Crystal & Symmetry & Method & Remark & Result \\
\hline
Ta2N(10-10)/Sb(0001) interface & - & r²SCAN+rVV10 & - & work per unit area to separate the interface into two free surfaces 1.90 J m⁻²; shortest interatomic distance across the interface 2.73 Å; ΔΦ (film relative to the substrate) -0.0291 eV \\
LiO(10-12) on SnO2(100) & - & r²SCAN+rVV10 with HSE06 band edges & - & valence band offset ΔEv (positive if lower in the substrate) 0.691 eV; conduction band offset ΔEc (positive if lower in the substrate) 2.20 eV \\
Fm-3m K2Se(111) on P3221 SiO2(10-10) & - & r²SCAN+rVV10 with HSE06 band edges & - & valence band offset ΔEv (positive if lower in the substrate) 2.83 eV; conduction band offset ΔEc (positive if lower in the substrate) -2.07 eV \\
junction between Si and Ge0.28125Si0.71875 grown on Si0.6875Ge0.3125(001) & - & HSE06 + SOC & - & conduction band offset ΔEc (positive if lower in the first layer) 0.229 eV; valence band offset ΔEv (positive if lower in the second layer) -0.152 eV; computed energy gap of the first layer 0.918 eV; computed energy gap of the second layer 0.995 eV \\
Fm-3m Cu(100) on Pnma Ca2Si(011), fit 3 & - & r²SCAN+rVV10 & - & shortest interatomic distance across the interface 2.43 Å; interface dipole 2.49 eV \\
PtSr/a-HfO2 & - & r²SCAN & a learned potential made the glass & work function of the metal surface exposed by separating the interface 2.49 eV; unrelaxed W_sep 2.34 J m⁻² \\
Sc2Fe3Si & #194 & r²SCAN & - & bulk modulus B 126 GPa \\
Pt(111) bonded to La-terminated La2SiO5(010) (X1 oxyorthosilicate structure) & - & r²SCAN+rVV10 & this method failed a lab check: a work of adhesion's change between two substrates & reversible work per unit area to separate the interface into two free surfaces 1.12 J m⁻²; min(W_sep, 2γ_metal) 1.12 J m⁻²; contact angle 118 deg \\